Computed values

Formula  System  Theory  Result
first intermediate in the aqueous cleavage of the Si-Si bond of Si(OH)3-SiF3 (a cluster model of silicon) by HF  3 further explicit waters, etchant at 1 mol/L, associative path; at this point: adduct  B3LYP-D4/C-PCM  d(Si–Si) for the bond to the leaving group 2.422 Å; new Si–F bond length 1.711 Å; entering group–reaction centre–leaving group bond angle 177 °
earliest intermediate in the solution-phase (aqueous) Si-Si bond cleavage of Si(OH)₃-SiH(SiH₃)₂ (silicon cluster model) by F⁻  3 further explicit waters, etchant at 1 mol/L, associative path; at this point: adduct  B3LYP-D4/C-PCM  d(Si–Si) for the bond to the leaving group 2.358 Å; new Si–F bond length 1.784 Å; entering group–reaction centre–leaving group bond angle 86 °
first transition state in the aqueous oxidation of the Si-Si bond of Si(OH)3-SiH2F (a cluster model of silicon) by peracetic acid  3 further explicit waters, etchant at 1 mol/L, multistep oxidation; at this point: Si-O forms and H transfer  B3LYP-D4/C-PCM  d(Si–Si) for the bond to the leaving group 2.348 Å; absolute value of the imaginary frequency 478 1/cm
the transition state in the aqueous cleavage of the Si-Si bond of SiH-Si at a corner of a ten-atom cage cut from silicon and capped with H, as on a (111) face (a cluster model of silicon) by acid hydrolysis with H3O⁺  3 further explicit waters, etchant at 1 mol/L, direct path with no adduct; at this point: Si-O forms, Si-Si breaks and H transfer  B3LYP-D4/C-PCM  d(Si–Si) for the bond to the leaving group 3.348 Å; absolute value of the imaginary frequency 735 1/cm; r(Si–O, forming) 1.822 Å; angle between the forming bond and the leaving-group bond 172 °
intermediate in the aqueous oxidation of the Si-Si bond of Si(OH)3-Si(SiH3)(GeH3)2 (a cluster model of SiGe) by HO2⁻  3 further explicit waters, etchant at 1 mol/L, multistep oxidation; at this point: adduct  B3LYP-D4/C-PCM  d(Si–Si) for the bond to the leaving group 2.382 Å
second transition state in the aqueous cleavage of the Si-Si bond of SiF-Si at a corner of a ten-atom cage cut from silicon and capped with H, as on a (111) face (a cluster model of silicon) by HF with H3O⁺  3 further explicit waters, etchant at 1 mol/L, its parts already together, associative path; at this point: Si-Si breaks and H transfer  B3LYP-D4/C-PCM  d(Si–Si) for the bond to the leaving group 3.686 Å; absolute value of the imaginary frequency 55 1/cm
second intermediate in the aqueous cleavage of the Si-Si bond of SiF2-Si on an edge of a ten-atom cage cut from silicon and capped with H, as on a (100) face (a cluster model of silicon) by F⁻ with NH4⁺  3 further explicit waters, etchant at 1 mol/L, its parts already together, associative path; at this point: with the bond broken and a new group on the center  B3LYP-D4/C-PCM  d(Si–Si) for the bond to the leaving group 5.245 Å
the first transition state in the aqueous cleavage of the Si-Si bond of Si(SiH3)2F-SiH3 (a cluster model of silicon) by water (helped by NH3)  3 further explicit waters, etchant at 1 mol/L, associative path; at this point: Si-O forms and H transfer  B3LYP-D4/C-PCM  d(Si–Si) for the bond to the leaving group 2.351 Å; absolute value of the imaginary frequency 739 1/cm; r(Si–O, forming) 2.011 Å; angle between the forming bond and the leaving-group bond 91 °